DFT results

1. TaW5 [Cmmm], under uniaxial strain of -2.4% in the [001] direction: HSE06 (remark: without LO-TO splitting) top zone-centre optical mode 235 1/cm
2. Sn4Te5 [I4/m]: PBEsol+D3(BJ) heat of formation -0.2 eV/atom
3. TlSiTe3 [C2/m]: rVV10 heat of formation 0.0 eV/atom
4. VS2IBr [P-1]: vdW-DF3-opt2 volume 25 Å³ per atom